Computed values

DFT-PBEsol gives ZnCr2O4 (space group I41/amd) a hole mass (harmonic mean over directions) of 2.307 m_e, a shear modulus (Hill average) of 64.65 GPa, a Young's modulus (Hill average) of 174.7 GPa, a largest spin moment on one atom of 2.288 μB and a Poisson's ratio (Hill average) of 0.351.

DFT-PBEsol predicts that ScIn2GaO6 (space group R3) (remark: doubtful) has a hole mass (harmonic mean over directions) of 1.647 m_e.

DFT-r2SCAN predicts that K2PtC2 (space group P-3m1) (+3% uniaxial strain along [11-20], other dimensions held) (remark: doubtful) has a hole mass (harmonic mean over directions) of 0.470 m_e.

DFT-PBEsol predicts that Cu2InAlO4 (space group C2/m) (+1% biaxial strain in the (001) plane, other dimensions held) (remark: doubtful) has a hole mass (harmonic mean over directions) of 3.061 m_e.

DFT-PBEsol gives MgCN2 (space group R-3m) a hole mass (harmonic mean over directions) of 1.178 m_e.

SCAN gives NaLiTaNbO6 (space group R3) a hole mass (harmonic mean over directions) of 2.392 m_e.

DFT-PBE predicts that GeTi2O6 (space group C2) (remark: doubtful) has a hole mass (harmonic mean over directions) of 2.795 m_e.

PW91 gives Ga2AlN3 (space group P3m1) a hole mass (harmonic mean over directions) of 0.463 m_e.

DFT-PBE gives γ-Li3AsO4 (+1.5% biaxial strain in the (001) plane, other dimensions held) (remark: doubtful) a hole mass (harmonic mean over directions) of 4.015 m_e.

WC predicts that CsPbF3 (space group Pm-3m) (on the lattice of CsCaF3) has a hole mass (harmonic mean over directions) of 0.202 m_e.

r2SCAN+D3(BJ) predicts that LiBGeO4 (space group I-4) (+2.4% biaxial strain in the (001) plane) (remark: doubtful) has a hole mass (harmonic mean over directions) of 4.141 m_e.

DFT-PBEsol predicts that InAlP2 (space group P-4m2) (-3% uniaxial strain along [001]) has a hole mass (harmonic mean over directions) of 0.252 m_e, an energy relative to the unstrained cell of 4.054 meV/atom and a uniaxial stress, positive in tension of -1.823 GPa.

r2SCAN+D3(BJ) predicts that Hf2ZrS2Se4 (space group Cm) has a hole mass (harmonic mean over directions) of 0.306 m_e.

DFT-PBE gives LiCuS (space group P63/mmc) (+3% biaxial strain in the (0001) plane) a hole mass (harmonic mean over directions) of 0.262 m_e, an energy relative to the unstrained cell of 17.24 meV/atom and a mean in-plane stress, positive in tension of 5.707 GPa.

DFT-r2SCAN predicts that a two-dimensional structure of Bi2InSbTe6 has a hole mass (harmonic mean over directions) of 0.523 m_e.

DFT-PBE gives ZnTe (space group P63mc) a hole mass (harmonic mean over directions) of 0.189 m_e. As measured, ZnTe (zincblende, F-43m) has a hole mass of 0.6 m_e.